| crystal | space group | system | method | remark | formation energy E<sub>f</sub> [eV] |
|---|---|---|---|---|---|
| Be<sub>2</sub>CdZn<sub>2</sub>Se<sub>5</sub> | R3m, #160 | neutral Cd vacancy, 40-atom cell, from the pure elements | r²SCAN | doubtful | 2.62 |
| Pd3NiSb8 | R-3 | neutral C interstitial, 24-atom cell, from the pure elements | HSE | doubtful: it includes the strain energy of another functional's geometry | 3.76 |
| KBaHgSb | F-43m, #216 | neutral Ba vacancy, 32-atom cell, from the pure elements | r²SCAN | - | 3.64 |
| In<sub>3</sub>P<sub>2</sub>As | Pmm2, #25 | neutral In on the As site, 24-atom cell, from the pure elements | r²SCAN | doubtful | 2.49 |
| Y<sub>2</sub>Sc<sub>4</sub>InN<sub>7</sub> | Imm2, #44 | neutral N vacancy (site 4 of 7), 28-atom cell, from the pure elements | DFT-LDA | doubtful: it includes the strain energy of another functional's geometry | 4.10 |
| Ge<sub>2</sub>OF<sub>4</sub> | Cc, #9 | neutral interstitial H, 28-atom cell, from the pure elements | HSE | doubtful: it includes the strain energy of another functional's geometry | 0.83 |
| Sr<sub>2</sub>NiAuN | P4/mmm, #123 | neutral interstitial H, 30-atom cell, from the pure elements | r2SCAN+SOC | - | 0.01 |
| ZrCo<sub>3</sub>Si<sub>2</sub> | C2/m, #12 | neutral Zr on the Co site (site 1 of 5), 36-atom cell, from the pure elements | r²SCAN | - | 2.05 |
| Ti2VO5 | C2/c | neutral O interstitial, 32-atom cell, from the pure elements | r2SCAN+D3(BJ) | doubtful: it includes the strain energy of another functional's geometry | -0.61 |
| CaAu<sub>7</sub> | Fm-3m, #225 | neutral Ca on the Au site (next to 12 Au), 32-atom cell, Ca-rich | GGA-PBEsol | doubtful | -2.38 |
| MoCoNi<sub>2</sub>Si<sub>5</sub> | I-4m2, #119 | neutral Mo on the Co site, 45-atom cell, from the pure elements | HSE | doubtful: it includes the strain energy of another functional's geometry | 1.60 |
| Ba<sub>2</sub>Ag<sub>4</sub>Sn<sub>3</sub>Bi | P-4m2, #115 | neutral Bi on the Ag site (site 2 of 3), 30-atom cell, from the pure elements | PET-OMAD-S (machine-learned potential) | - | 0.10 |
| NbMoN | P3m1, #156 | neutral Nb vacancy, 27-atom cell, from the pure elements | r²SCAN | - | 1.22 |
| CdI2 | - | neutral I vacancy in a sheet, 36-atom cell, I-rich | HSE | doubtful: it includes the strain energy of another functional's geometry | 2.87 |
| Cs2PdSeTe | Imm2 | neutral Pd-on-Te antisite, 35-atom cell, from the pure elements | GGA-PBEsol | - | 2.50 |
| Sr<sub>3</sub>YZn<sub>4</sub> | P4/mmm, #123 | neutral Zn vacancy (5-fold site), 32-atom cell, from the pure elements | r2SCAN+SOC | doubtful: it includes the strain energy of another functional's geometry | 1.17 |
| GaAl<sub>5</sub>N<sub>5</sub>P | Cm, #8 | neutral N vacancy (site 5 of 5), 36-atom cell, from the pure elements | SOGGA | doubtful: it includes the strain energy of another functional's geometry | 4.75 |
| SrPd<sub>4</sub>Si | Pmma, #51 | neutral interstitial Sr, 24-atom cell, from the pure elements | GAM | doubtful: it includes the strain energy of another functional's geometry | 3.98 |
| La6YS8 | I4/mmm | neutral S vacancy (6-fold site), 30-atom cell, from the pure elements | AM05 | doubtful: it includes the strain energy of another functional's geometry | 4.99 |
| ScNi4Au | F-43m | neutral Au-on-Ni antisite, 24-atom cell, from the pure elements | OFR2 | doubtful: it includes the strain energy of another functional's geometry | 0.18 |
| Ga<sub>2</sub>PAs | P2<sub>1</sub>/m, #11 | neutral As vacancy, 32-atom cell, from the pure elements | GGA-PBEsol | - | 2.28 |
| CaMg<sub>4</sub>Au<sub>2</sub> | P4<sub>2</sub>/mnm, #136 | neutral Mg on the Au site, 28-atom cell, from the pure elements | HSE | doubtful: it includes the strain energy of another functional's geometry | 2.14 |
| Ga<sub>7</sub>P<sub>2</sub>As<sub>4</sub>Sb | Cm, #8 | neutral P on the Ga site (site 7 of 7), 42-atom cell, from the pure elements | r²SCAN | - | 2.82 |
| Y8GaGe3Te4 | R-3m | neutral Te-on-Y antisite (next to 3 Ge and 3 Te), 32-atom cell, from the pure elements | r2SCAN+SOC | doubtful: it includes the strain energy of another functional's geometry | 2.86 |
| La<sub>3</sub>Al<sub>2</sub>I<sub>2</sub> | P-1, #2 | neutral Al on the I site (next to 1 I and 4 La), 28-atom cell, from the pure elements | HSE | doubtful: it includes the strain energy of another functional's geometry | 3.98 |
| LaAg<sub>2</sub>O<sub>4</sub> | I4<sub>1</sub>/a, #88 | neutral interstitial He, 28-atom cell, from the pure elements | rev-vdW-DF2 | doubtful: it includes the strain energy of another functional's geometry | 2.16 |
| In<sub>6</sub>AlAs<sub>5</sub>Sb<sub>2</sub> | P1, #1 | neutral interstitial Cu, 28-atom cell, from the pure elements | GGA-PBEsol | doubtful | 1.40 |
| Mg3IrZn8 | P3m1 | neutral Zn-on-Mg antisite (next to 3 Ir, 1 Mg and 12 Zn), 36-atom cell, from the pure elements | optPBE-vdW | doubtful: it includes the strain energy of another functional's geometry | 0.83 |
| YRh2Pt | C2/m | neutral Y vacancy (20-fold site), 36-atom cell, from the pure elements | MACE-MPA-0 (machine-learned potential) | - | 5.07 |
| TiPt<sub>2</sub>S<sub>3</sub>Se<sub>3</sub> | Cm, #8 | neutral S vacancy (site 1 of 3), 27-atom cell, from the pure elements | PET-OMat-S+D3(BJ) (machine-learned potential) | - | 1.65 |
| Zr<sub>10</sub>MnSb<sub>5</sub> | C2, #5 | neutral Sb vacancy (next to 10 Zr), 32-atom cell, from the pure elements | GGA-PBEsol | - | 4.21 |
| ZrPtGa | P6<sub>3</sub>/mmc, #194 | neutral Zr on the Pt site, 36-atom cell, from the pure elements | GGA-PBEsol | doubtful | 2.18 |